DFT results

1. Ruddlesden-Popper barium orthostannate (space group I4/mmm): ensemble Monte Carlo (on r2SCAN's valleys corrected by HSE06) electron drift velocity reduction from E_peak to 2E_peak 19 %, maximum electron drift velocity 1.68 10⁷ cm/s, field E at which electron vd reaches 90% of v_max 450 kV/cm, electron drift mobility in the field direction from Monte Carlo simulation 85 cm² V⁻¹ s⁻¹, electron ⟨E⟩ at 300 kV/cm 0.082 eV, average electron velocity over the first 50 nm at 300 kV/cm 1.20 10⁷ cm/s
2. Hf3AlN (space group Cmcm), (010) surface: r2SCAN+rVV10 surface formation energy 2.47 J/m²
3. orthorhombic SnZrTe₄ (space group Cmc2₁), (010) surface: r²SCAN E_vac − E_VBM 4.75 eV
4. hexagonal Ta₂SrBa₃O₉ (space group P6₃/mmc): HSE06 computed VBM–CBM gap 5.55 eV
5. monoclinic Co₃NiNaO₈ (space group C2/m): PBEsol+DMFT at 600 K with no U on the anions (remark: as a metal, which may be false) visible light transmittance of a 10 nm metal film (DMFT) 45 %, optical spectral weight ratio SW_DMFT/SW_band (0.5 eV cutoff) 58 %, fraction of incident solar energy absorbed by the flat metal surface in DMFT 70 %, optical absorption coefficient α at λ = 633 nm (DMFT) 22.8 per μm, DMFT-calculated reflectivity R at λ = 633 nm 30 %, energy gap of the paramagnetic state in the DFT+DMFT calculation of optical properties 0.0 eV
6. Sc6Ni2Cd (space group Immm), (110) surface, no spin: r²SCAN work function Φ 3.52 eV
7. Ca4HfN4 (space group P-1): r²SCAN shear elastic modulus 45 GPa, Young modulus 115 GPa
8. ZnSiAsP (space group Cc): HSE06 p-type Fermi surface complexity factor calculated with the HSE06 hybrid functional 1.0, HSE06 hole effective mass along the lightest direction 0.23 m_e, HSE06-calculated hole mass mh along the highest-mass direction 0.67 m_e, HSE06 minimum direct VB1–VB2 splitting near the VBM 0.10 eV, assured hole Fermi surface complexity factor (HSE06) 1.0, assured HSE06 hole DOS effective mass 0.38 m_e
9. hexagonal GaMgLi₄ (space group P6/mmm): r²SCAN volume per atom 17.2 Å³/atom
10. tetragonal GaHg₂AgS₄ (space group I-42m), temperature: 300: HSE06 largest eigenvalue of the κl tensor at 300 K (HSE06 + BTE) 0.81 W m-1 K-1, mean phonon thermal conductivity κph at 300 K for isotopically pure material (Boltzmann transport, HSE06) 0.78 W m-1 K-1, proportion of heat-carrying phonon scattering due to 4-phonon interactions at 300 K (Peierls-Boltzmann equation, HSE06 hybrid functional) 37.2 %, phonon mean free path at which the normalized cumulative κL reaches 0.5 (BTE with HSE06, T = 300 K) 32.6 nm, HSE06 lattice thermal conductivity in the a direction at 300 K from the phonon BTE 0.81 W m-1 K-1, κL along b at 300 K (BTE, HSE06) 0.81 W m-1 K-1
11. monoclinic ordered CuTe₀.₅Se₁.₅ (space group Cc): HSE06 net spin moment 0.00 μB per atom
12. rhombohedral gallium(II) sulfide (space group R3m), temperature: 300, mass of: Ga, mass: 27.0: Boltzmann equation in r2SCAN+D4, with Ga's mass set to 27 orientation-averaged phonon thermal conductivity at 300 K from the Boltzmann transport equation using r²SCAN and a modified mass for one element 41.29 W m-1 K-1, largest eigenvalue of κ_lat (r2SCAN, phonon BTE, T = 300 K, one element's mass altered) 60.42 W m-1 K-1, lattice thermal conductivity along the least conductive direction at 300 K (BTE, r2SCAN, one element's atomic mass modified) 3.03 W m-1 K-1, κL,max/κL,min at 300 K (r²SCAN, BTE, mass of one element modified) 19.92, mean phonon thermal conductivity of the isotopically pure crystal at 300 K from the Boltzmann transport equation in r2SCAN, with the mass of one element altered 43.14 W m-1 K-1, average frequency-normalised phonon broadening at 300 K from Boltzmann transport in r2SCAN with a modified mass for one element 0.54 %
13. hexagonal PbZnBa (space group P6₃/mmc), (10-12) surface: r2SCAN+rVV10 surface formation energy 0.73 J/m²
14. ScHf (space group Pmma), (102) surface: r²SCAN surface formation energy 1.65 J/m²
15. monoclinic Rb₂SiS₃ (space group C2/m): AMSET without the carriers' screening of phonons (r2SCAN's bands fitted to HSE06's, with spin-orbit coupling) AMSET-calculated hole mobility μh at 600 K 0.0 cm² V⁻¹ s⁻¹, AMSET power factor S²σ at optimal hole doping at 600 K 0.3 μW/(cm K²), Seebeck coefficient calculated with AMSET at 600 K and a hole concentration of 10¹⁹ cm⁻³ 562 uV/K, p-type zT_max at 600 K for an assumed κ_lat 0.02, hole mobility μh at 600 K along the second-highest-mobility axis (AMSET) 0.0 cm² V⁻¹ s⁻¹, Fröhlich scattering rate for holes in the pristine material at 600 K 1927.3 per ps
16. Ca4Al6O12Te (space group I-43m): r2SCANh static dielectric constant κ 8.4